## theta-Al2O3 (space group C2/m), Ga on Al's site next to Hf on Al's site, charge 0, spin 1/2, on the Al site with 4 O at a mean 1.77 Å and the Al site with 6 O at a mean 1.93 Å, about C1 symmetry, nucleus: O with 2 Al at 1.77 to 1.83 Å and 1 Hf at 2.03 Å, 2.03 Å from the atom with the most spin
hybrid DFT (HSE06) results
remark: this charge is never the stable one
principal ¹⁷O hyperfine value (smallest in size): -19.8 MHz
principal ¹⁷O hyperfine value (middle in size): -20.3 MHz
principal ¹⁷O hyperfine value (largest in size): -41.4 MHz
core-polarization part of the isotropic ¹⁷O hyperfine coupling: 4.18 MHz